First-principles data

When a Ga vacancy with added 3 H near the interface of amorphous SiO2 on amorphous InGaZnO4 (model 2) (z = 2.4 Å into amorphous InGaZnO4, with z = 0 at interface 1) is calculated with HSE06 (remark: one site in one model; the defect moves or rebonds away from this site; includes a wider rearrangement of the stack; not checked against measurements), the dissociation energy into 3 separate interstitial H atoms 5.0 Å into amorphous InGaZnO4 (positive if bound), Fermi level at the conduction band minimum of amorphous InGaZnO4 is 3.16 eV.